Calculated properties

Within r2SCAN+U, FeF3 (I41/amd) is found to have an energy gain of the lowest magnetic state found (collinear or noncollinear) over the trial's own order of 12.0 meV per magnetic atom, a stabilisation energy of non-collinear magnetic order at fixed crystal structure of 12.5 meV per magnetic atom, a relative spin angle θ for the closest neighbors that are not collinear of 144 °, a noncollinear (NCL) energy gain ΔE vs. the lowest collinear (CL) state of 12.0 meV per magnetic atom, a stabilisation energy of non-coplanar magnetic order with respect to the lowest-energy planar or collinear order of 0.0 meV per magnetic atom and a ΔE = E(FM) − E(lowest order, noncollinear included) of 155 meV per magnetic atom. Fe2Ti2O7 (Cm) was studied in r2SCAN+U, where its energy gain of the lowest magnetic state found (collinear or noncollinear) over the trial's own order equals 17.6 meV per magnetic atom, its stabilisation energy of non-collinear magnetic order at fixed crystal structure equals 15.1 meV per magnetic atom, its relative spin angle θ for the closest neighbors that are not collinear equals 90 °, its noncollinear (NCL) energy gain ΔE vs. the lowest collinear (CL) state equals 17.6 meV per magnetic atom, its stabilisation energy of non-coplanar magnetic order with respect to the lowest-energy planar or collinear order equals 0.0 meV per magnetic atom and its ΔE = E(FM) − E(lowest order, noncollinear included) equals 240 meV per magnetic atom. Cu9Mg8Fe3Sb4O27 (P1) was studied in r2SCAN+U, where its energy gain of the lowest magnetic state found (collinear or noncollinear) over the trial's own order equals 8.8 meV per magnetic atom, its stabilisation energy of non-collinear magnetic order at fixed crystal structure equals 7.9 meV per magnetic atom, its relative spin angle θ for the closest neighbors that are not collinear equals 147 °, its noncollinear (NCL) energy gain ΔE vs. the lowest collinear (CL) state equals 8.8 meV per magnetic atom, its stabilisation energy of non-coplanar magnetic order with respect to the lowest-energy planar or collinear order equals 0.0 meV per magnetic atom and its ΔE = E(FM) − E(lowest order, noncollinear included) equals 216 meV per magnetic atom. Within r2SCAN+U, NaCuO2 (R-3m) is found to have an energy gain of the lowest magnetic state found (collinear or noncollinear) over the trial's own order of 0.0 meV per magnetic atom, a stabilisation energy of non-collinear magnetic order at fixed crystal structure of 0.0 meV per magnetic atom, a noncollinear (NCL) energy gain ΔE vs. the lowest collinear (CL) state of 0.0 meV per magnetic atom, a stabilisation energy of non-coplanar magnetic order with respect to the lowest-energy planar or collinear order of 0.0 meV per magnetic atom, a ΔE = E(FM) − E(lowest order, noncollinear included) of 2 meV per magnetic atom and a μ₀M (noncollinearity allowed) of 0.00 T. Within r2SCAN+U, CuCd3Os4O13F (Cm) is found to have an energy gain of the lowest magnetic state found (collinear or noncollinear) over the trial's own order of 10.5 meV per magnetic atom, a stabilisation energy of non-collinear magnetic order at fixed crystal structure of 14.4 meV per magnetic atom, a noncollinear (NCL) energy gain ΔE vs. the lowest collinear (CL) state of 0.0 meV per magnetic atom, a stabilisation energy of non-coplanar magnetic order with respect to the lowest-energy planar or collinear order of 0.0 meV per magnetic atom, a μ₀M (noncollinearity allowed) of 0.00 T and a net moment per magnetic atom from an unconstrained noncollinear calculation of 0.02 Bohr magnetons. Within r2SCAN+rVV10, CsTl2Fe3O6 (P21) is found to have an energy gain of the lowest magnetic state found (collinear or noncollinear) over the trial's own order of 28.7 meV per magnetic atom, a stabilisation energy of non-collinear magnetic order at fixed crystal structure of 22.8 meV per magnetic atom, a relative spin angle θ for the closest neighbors that are not collinear of 156 °, a noncollinear (NCL) energy gain ΔE vs. the lowest collinear (CL) state of 28.7 meV per magnetic atom, a stabilisation energy of non-coplanar magnetic order with respect to the lowest-energy planar or collinear order of 0.0 meV per magnetic atom and a ΔE = E(FM) − E(lowest order, noncollinear included) of 446 meV per magnetic atom. Within r2SCAN+U, FeMoO3 (Pnma) is found to have an energy gain of the lowest magnetic state found (collinear or noncollinear) over the trial's own order of 10.4 meV per magnetic atom, a stabilisation energy of non-collinear magnetic order at fixed crystal structure of 3.5 meV per magnetic atom, a relative spin angle θ for the closest neighbors that are not collinear of 120 °, a noncollinear (NCL) energy gain ΔE vs. the lowest collinear (CL) state of 10.4 meV per magnetic atom, a stabilisation energy of non-coplanar magnetic order with respect to the lowest-energy planar or collinear order of 0.0 meV per magnetic atom and a ΔE = E(FM) − E(lowest order, noncollinear included) of 235 meV per magnetic atom. Within r2SCAN+U+rVV10, FeOBr (P3m1) is found to have an energy gain of the lowest magnetic state found (collinear or noncollinear) over the trial's own order of 10.2 meV per magnetic atom, a stabilisation energy of non-collinear magnetic order at fixed crystal structure of 12.6 meV per magnetic atom, a relative spin angle θ for the closest neighbors that are not collinear of 120 °, a noncollinear (NCL) energy gain ΔE vs. the lowest collinear (CL) state of 9.1 meV per magnetic atom, a stabilisation energy of non-coplanar magnetic order with respect to the lowest-energy planar or collinear order of 0.0 meV per magnetic atom and a ΔE = E(FM) − E(lowest order, noncollinear included) of 98 meV per magnetic atom. Ba2Fe6O11 (P-6) was studied in r2SCAN+U, where its energy gain of the lowest magnetic state found (collinear or noncollinear) over the trial's own order equals 14.5 meV per magnetic atom, its stabilisation energy of non-collinear magnetic order at fixed crystal structure equals 11.8 meV per magnetic atom, its relative spin angle θ for the closest neighbors that are not collinear equals 120 °, its noncollinear (NCL) energy gain ΔE vs. the lowest collinear (CL) state equals 14.5 meV per magnetic atom, its stabilisation energy of non-coplanar magnetic order with respect to the lowest-energy planar or collinear order equals 0.0 meV per magnetic atom and its ΔE = E(FM) − E(lowest order, noncollinear included) equals 291 meV per magnetic atom. Within r2SCAN+U, Cu3Nb2O8 (P-1) is found to have an energy gain of the lowest magnetic state found (collinear or noncollinear) over the trial's own order of 0.7 meV per magnetic atom, a stabilisation energy of non-collinear magnetic order at fixed crystal structure of 0.0 meV per magnetic atom, a noncollinear (NCL) energy gain ΔE vs. the lowest collinear (CL) state of 0.0 meV per magnetic atom, a stabilisation energy of non-coplanar magnetic order with respect to the lowest-energy planar or collinear order of 0.0 meV per magnetic atom, a ΔE = E(FM) − E(lowest order, noncollinear included) of 7 meV per magnetic atom and a μ₀M (noncollinearity allowed) of 0.00 T. Within r²SCAN, MnZrN2 (P3m1) is found to have an energy gain of the lowest magnetic state found (collinear or noncollinear) over the trial's own order of 26.5 meV per magnetic atom, a stabilisation energy of non-collinear magnetic order at fixed crystal structure of 37.1 meV per magnetic atom, a relative spin angle θ for the closest neighbors that are not collinear of 120 °, a noncollinear (NCL) energy gain ΔE vs. the lowest collinear (CL) state of 26.5 meV per magnetic atom, a stabilisation energy of non-coplanar magnetic order with respect to the lowest-energy planar or collinear order of 0.0 meV per magnetic atom and a ΔE = E(FM) − E(lowest order, noncollinear included) of 357 meV per magnetic atom. Ba4ScCrRu2O12 (P4/mmm) was studied in r²SCAN, where its energy gain of the lowest magnetic state found (collinear or noncollinear) over the trial's own order equals 0.0 meV per magnetic atom, its stabilisation energy of non-collinear magnetic order at fixed crystal structure equals 0.0 meV per magnetic atom, its noncollinear (NCL) energy gain ΔE vs. the lowest collinear (CL) state equals 0.0 meV per magnetic atom, its stabilisation energy of non-coplanar magnetic order with respect to the lowest-energy planar or collinear order equals 0.0 meV per magnetic atom, its ΔE = E(FM) − E(lowest order, noncollinear included) equals 174 meV per magnetic atom and its μ₀M (noncollinearity allowed) equals 0.13 T. Within r2SCAN+U, NaMn2ScO4 (R-3m) is found to have an energy gain of the lowest magnetic state found (collinear or noncollinear) over the trial's own order of 13.5 meV per magnetic atom, a stabilisation energy of non-collinear magnetic order at fixed crystal structure of 17.7 meV per magnetic atom, a relative spin angle θ for the closest neighbors that are not collinear of 120 °, a noncollinear (NCL) energy gain ΔE vs. the lowest collinear (CL) state of 13.5 meV per magnetic atom, a stabilisation energy of non-coplanar magnetic order with respect to the lowest-energy planar or collinear order of 0.0 meV per magnetic atom and a ΔE = E(FM) − E(lowest order, noncollinear included) of 150 meV per magnetic atom. IrWO6 (R-3) was studied in r2SCAN+U, where its energy gain of the lowest magnetic state found (collinear or noncollinear) over the trial's own order equals 0.0 meV per magnetic atom, its stabilisation energy of non-collinear magnetic order at fixed crystal structure equals 0.0 meV per magnetic atom, its noncollinear (NCL) energy gain ΔE vs. the lowest collinear (CL) state equals 0.0 meV per magnetic atom, its stabilisation energy of non-coplanar magnetic order with respect to the lowest-energy planar or collinear order equals 0.0 meV per magnetic atom, its ΔE = E(FM) − E(lowest order, noncollinear included) equals 82 meV per magnetic atom and its μ₀M (noncollinearity allowed) equals 0.00 T. Within r²SCAN, MnTiN2 (P63mc) is found to have an energy gain of the lowest magnetic state found (collinear or noncollinear) over the trial's own order of 41.2 meV per magnetic atom, a stabilisation energy of non-collinear magnetic order at fixed crystal structure of 61.6 meV per magnetic atom, a relative spin angle θ for the closest neighbors that are not collinear of 120 °, a noncollinear (NCL) energy gain ΔE vs. the lowest collinear (CL) state of 41.2 meV per magnetic atom, a stabilisation energy of non-coplanar magnetic order with respect to the lowest-energy planar or collinear order of 0.0 meV per magnetic atom and a ΔE = E(FM) − E(lowest order, noncollinear included) of 519 meV per magnetic atom. Within r2SCAN+U, Cu3ScO6 (Cmmm) is found to have an energy gain of the lowest magnetic state found (collinear or noncollinear) over the trial's own order of 0.0 meV per magnetic atom, a stabilisation energy of non-collinear magnetic order at fixed crystal structure of 0.0 meV per magnetic atom, a noncollinear (NCL) energy gain ΔE vs. the lowest collinear (CL) state of 0.0 meV per magnetic atom, a stabilisation energy of non-coplanar magnetic order with respect to the lowest-energy planar or collinear order of 0.0 meV per magnetic atom, a ΔE = E(FM) − E(lowest order, noncollinear included) of 46 meV per magnetic atom and a μ₀M (noncollinearity allowed) of 0.00 T. CaCu3O4 (Pm-3n) was studied in r2SCAN+U, where its energy gain of the lowest magnetic state found (collinear or noncollinear) over the trial's own order equals 0.0 meV per magnetic atom, its stabilisation energy of non-collinear magnetic order at fixed crystal structure equals 1.1 meV per magnetic atom, its noncollinear (NCL) energy gain ΔE vs. the lowest collinear (CL) state equals 0.0 meV per magnetic atom, its stabilisation energy of non-coplanar magnetic order with respect to the lowest-energy planar or collinear order equals 0.0 meV per magnetic atom, its ΔE = E(FM) − E(lowest order, noncollinear included) equals 74 meV per magnetic atom and its μ₀M (noncollinearity allowed) equals 0.00 T. Li4Mn8Fe3AlO16 (Pmmm) was studied in r2SCAN+U, where its energy gain of the lowest magnetic state found (collinear or noncollinear) over the trial's own order equals 0.0 meV per magnetic atom, its stabilisation energy of non-collinear magnetic order at fixed crystal structure equals 0.0 meV per magnetic atom, its noncollinear (NCL) energy gain ΔE vs. the lowest collinear (CL) state equals 0.0 meV per magnetic atom, its stabilisation energy of non-coplanar magnetic order with respect to the lowest-energy planar or collinear order equals 0.0 meV per magnetic atom, its ΔE = E(FM) − E(lowest order, noncollinear included) equals 46 meV per magnetic atom and its μ₀M (noncollinearity allowed) equals 0.11 T. Fe2O3 (Cmc21) was studied in r2SCAN+U, where its energy gain of the lowest magnetic state found (collinear or noncollinear) over the trial's own order equals 11.9 meV per magnetic atom, its stabilisation energy of non-collinear magnetic order at fixed crystal structure equals 9.6 meV per magnetic atom, its relative spin angle θ for the closest neighbors that are not collinear equals 108 °, its noncollinear (NCL) energy gain ΔE vs. the lowest collinear (CL) state equals 11.9 meV per magnetic atom, its stabilisation energy of non-coplanar magnetic order with respect to the lowest-energy planar or collinear order equals 0.0 meV per magnetic atom and its ΔE = E(FM) − E(lowest order, noncollinear included) equals 346 meV per magnetic atom. Cu5FeSc6O13 (P-6m2) was studied in r2SCAN+U, where its energy gain of the lowest magnetic state found (collinear or noncollinear) over the trial's own order equals 20.2 meV per magnetic atom, its stabilisation energy of non-collinear magnetic order at fixed crystal structure equals 23.4 meV per magnetic atom, its relative spin angle θ for the closest neighbors that are not collinear equals 120 °, its noncollinear (NCL) energy gain ΔE vs. the lowest collinear (CL) state equals 20.2 meV per magnetic atom, its stabilisation energy of non-coplanar magnetic order with respect to the lowest-energy planar or collinear order equals 0.0 meV per magnetic atom and its ΔE = E(FM) − E(lowest order, noncollinear included) equals 279 meV per magnetic atom.